tetragonal LaB2C2 (P4/mbm) was studied in r2SCAN, where its quadrupole coupling size (B) equals 1.53 MHz, its highest NQR line (B) equals 0.770 MHz, its field gradient Vzz (C) equals 2.07 ×10²¹ V/m² and its field gradient's asymmetry (C) equals 0.08. Within r2SCAN, tetragonal In2Rh4CrMg (P4/mmm) is found to have a quadrupole coupling size (Cr) of 1.51 MHz, a highest NQR line (Cr) of 0.862 MHz, a field gradient Vzz (Rh) of 2.27 ×10²¹ V/m² and a field gradient's asymmetry (Rh) of 0.60. Within r2SCAN, rhombohedral IrMgSr3O6 (R-3c) is found to have a quadrupole coupling size (Mg) of 7.44 MHz, a highest NQR line (Mg) of 2.21 MHz, a field gradient Vzz (O) of 8.48 ×10²¹ V/m², a field gradient's asymmetry (O) of 0.19, a quadrupole coupling size (O) of 5.25 MHz and a highest NQR line (O) of 1.56 MHz. Within r2SCAN, NiIrB (Fdd2) is found to have a quadrupole coupling size (B) of 0.930 MHz and a highest NQR line (B) of 0.500 MHz. Within r2SCAN+U, LuVF6 (C2/m) is found to have a quadrupole coupling size (V) of 10.7 MHz and a highest NQR line (V) of 2.29 MHz. tetragonal BiLa2Sb4 (P-4m2) was studied in r2SCAN+rVV10, where its quadrupole coupling size (Bi) equals 171 MHz and its highest NQR line (Bi) equals 28.5 MHz. Within r2SCAN, rhombohedral Li2ZnC2O6 (R-3) is found to have a quadrupole coupling size (O) of 7.68 MHz and a highest NQR line (O) of 2.04 MHz. Within r2SCAN, tetragonal MnCo2Si (P4/mmm) is found to have a quadrupole coupling size (Mn) of 30.9 MHz, a highest NQR line (Mn) of 9.27 MHz, a field gradient Vzz (Si) of 2.04 ×10²¹ V/m² and a field gradient's asymmetry (Si) of 0.00. Within r2SCAN, monoclinic NiHf2Ge (P21/m) is found to have a quadrupole coupling size (Ge) of 9.10 MHz and a highest NQR line (Ge) of 1.51 MHz. tetragonal AlZn2Ni5 (I4/mmm) was studied in r2SCAN, where its quadrupole coupling size (Al) equals 0.336 MHz and its highest NQR line (Al) equals 0.101 MHz. Within r2SCAN, tetragonal AgRuZr2 (P4/mmm) is found to have a quadrupole coupling size (Ru) of 6.80 MHz, a highest NQR line (Ru) of 2.04 MHz, a field gradient Vzz (Ag) of 2.02 ×10²¹ V/m² and a field gradient's asymmetry (Ag) of 0.00. LiTaTeO6 (R3) was studied in r2SCAN, where its quadrupole coupling size (Ta) equals 7.71 MHz, its highest NQR line (Ta) equals 1.65 MHz, its field gradient Vzz (Te) equals -1.56 ×10²¹ V/m² and its field gradient's asymmetry (Te) equals 0.00. Within r2SCAN+U, rhombohedral VAl4MgO8 (R3m) is found to have a quadrupole coupling size (V) of 1.88 MHz and a highest NQR line (V) of 0.403 MHz. Within r2SCAN, rhombohedral CoFe4Ge2 (R-3m) is found to have a quadrupole coupling size (Ge) of 21.6 MHz and a highest NQR line (Ge) of 3.60 MHz. hexagonal AlFeY3S7 (P63) was studied in r2SCAN, where its quadrupole coupling size (Al) equals 0.825 MHz and its highest NQR line (Al) equals 0.242 MHz. Within r2SCAN+rVV10, orthorhombic VRb3O2S2 (Fmm2) is found to have a quadrupole coupling size (O) of 1.22 MHz, a highest NQR line (O) of 0.346 MHz, a field gradient Vzz (S) of -3.47 ×10²¹ V/m², a field gradient's asymmetry (S) of 0.95, a quadrupole coupling size (S) of 5.83 MHz and a highest NQR line (S) of 3.33 MHz.